Simulation summary

Calculations on a (100) slab of Al2BAs3 in Imm2 (11.2 Å film) with PET-OMAD-S (machine-learned potential) yield an E_surf of 0.71 J/m².
With r²SCAN, we obtain for Cd3Zn4S4Se3 in R3m a calculated width of the largest electronic gap close to EF of 1.246 eV and a calculated HOMO-LUMO energy gap ΔEHL of 1.246 eV.
Calculations on a (010) slab of CsBr3 in Pnma (6.5 Å film) with GGA-PBEsol yield an E_surf of 0.07 J/m².
With HSE03, we obtain for a thin film exposing the (0001) face of CaAu3Zn3 (about 10 Å thick (on the ordered crystal's own axes), with Ba for the outermost Ca) a density of states within about 0.2 eV of the Fermi energy of 0.322 states/eV per atom.
With MS-B86bl, we obtain for Pd2Al in Pnma a density of states within about 0.4 eV of the Fermi energy of 0.366 states/eV per atom.
Calculations on Hg substituting for In in BaInCrF6 in P3m1 (1 in 6) with r²SCAN yield a maximum local spin moment of 2.535 Bohr magnetons.
Calculations on YSc2Hf3N6 in C2/m with GGA-PBEsol yield a cell volume per atom of 11.7 Å^3/atom.
With BEEF-vdW, we obtain for a (10-10) slab of Ru3Ir2Co in P-3m1 (9.2 Å film) a calculated bandgap energy of 0.00 eV.
Calculations on a neutral vacant Ag site in Mg6RhAg in I4/mmm (72-atom cell) with r²SCAN yield a density of states within about 0.4 eV of the Fermi energy of 0.333 states/eV per atom.
Calculations on Pb on the Sn site (3-fold site) in Y3Co2Sn3 in P-1 (1 in 12) with AM05 yield a density of states within about 0.4 eV of the Fermi energy of 0.706 states/eV per atom.
With MACE-MPA-0 (machine-learned potential), we obtain for LaY3Au2 in P4/mmm a Voigt–Reuss–Hill shear modulus of 26.12 GPa, a Young's modulus E in the Hill approximation of 67.09 GPa, an elastic modulus C11 of 94.02 GPa, an elastic modulus C12 of 36.55 GPa, an elastic modulus C13 of 35.06 GPa and an elastic modulus C33 of 69.73 GPa.
Calculations on P on the As site in SrFe2NAs in Cmcm (1 in 6) with r2SCAN+rVV10 yield a density of states within about 0.4 eV of the Fermi energy of 0.551 states/eV per atom, a spin polarization near the Fermi level of -13.56 %, a total spin moment per cell of 37.31 Bohr magnetons and a maximum local spin moment of 2.832 Bohr magnetons.
With rMS-RPBEl, we obtain for kagome-staircase Ni3V2O8 (remark: doubtful: it includes the strain energy of another functional's geometry) a formation energy per atom of -1.56 eV/atom.
With LDA, we obtain for a (10-10) slab of ZrAuIn in P-62m (6.2 Å film) a work function of 3.81 eV.
With GGA-PBEsol, we obtain for Hf5C4N in I4/m a density of states within about 0.2 eV of the Fermi energy of 0.157 states/eV per atom.
With WC, we obtain for a neutral P vacancy (next to 6 Co and 3 Sc) in ScCoP in P31m (27-atom cell) (remark: doubtful: the result may owe much to the strain of another method's geometry) a total spin moment per cell of 4.353 Bohr magnetons and a maximum local spin moment of 0.682 Bohr magnetons.
With HSE, we obtain for a (110) slab of Ta2Nb2Ru in I4/mmm (6.8 Å film) a density of states within about 0.2 eV of the Fermi energy of 0.682 states/eV per atom.
Calculations on Ta on the Nb site in Nb3Mo4 in R-3 (16.7% Ta) with r²SCAN yield a density of states within about 0.4 eV of the Fermi energy of 0.596 states/eV per atom.
Calculations on a neutral Zr antisite on the Sn site in a sheet of ZrTiSnS6 (36-atom cell) with vdW-DF3-opt1 yield an E_vac − E_CBM of 5.97 eV.
Calculations on the (001) surface of K2TlCl3 in Immm (13.3 Å film) with GGA-PBEsol yield an E_surf of 0.26 J/m².
Calculations on a neutral vacant Sb site (site 2 of 5) in In6AsSb5 in C2 (36-atom cell, from the pure elements) with GGA-PBEsol yield a defect formation energy of 2.15 eV.
Calculations on the (110) surface of Fe4PdNi5 in Pmmm (4.1 Å film) with GGA-PBEsol yield a density of states within about 0.2 eV of the Fermi energy of 1.121 states/eV per atom, a spin polarization near the Fermi level of -67.09 % and a maximum local spin moment of 2.945 Bohr magnetons.
With BEEF-vdW, we obtain for a (100) slab of CoPdSi in P4/nmm (7.0 Å film) a work function of 4.96 eV.
Calculations on VGeO4 in I4_1md with r²SCAN yield a direction-averaged hole mass mh (harmonic mean) of 3.981 m₀, a Voigt–Reuss–Hill shear modulus of 140.0 GPa, a Young's modulus E in the Hill approximation of 356.0 GPa, an elastic modulus C11 of 515.7 GPa, an elastic modulus C12 of 34.91 GPa and an elastic modulus C13 of 190.1 GPa.
Calculations on KCrTe2 in R-3m with r²SCAN yield a θD from elastic constants of 230.7 K.
With MS-B86bl, we obtain for a (110) slab of Nb2CN in Cmc2_1 (8.2 Å film) a density of states within about 0.2 eV of the Fermi energy of 0.534 states/eV per atom.
Calculations on the (11-20) surface of BaInGe in P3m1 (9.1 Å film) with GGA-PBEsol yield an E_surf of 0.69 J/m².
Calculations on a (100) slab of Y8IrZn2 in C2/m (8.4 Å film) with r²SCAN yield a work function of 3.17 eV.
Calculations on a (10-10) slab of Zr2Si in P-62m (19.0 Å film) with GGA-PBEsol yield a density of states within about 0.2 eV of the Fermi energy of 0.869 states/eV per atom.
Calculations on Si on the B site in AlBAs2 in P-4m2 (1 in 8) with AM05 yield a calculated width of the largest electronic gap close to EF of 0.338 eV and a calculated HOMO-LUMO energy gap ΔEHL of 0.000 eV.
With HSE12, we obtain for Sr on the Ca site in CaAl3Ge in P1 (1 in 5) a density of states within about 0.4 eV of the Fermi energy of 0.346 states/eV per atom.
With SevenNet-0 (machine-learned potential), we obtain for MgPtNiAl in F-43m (remark: without LO-TO splitting) a maximum zone-center phonon frequency (no LO-TO splitting) of 268 cm⁻¹.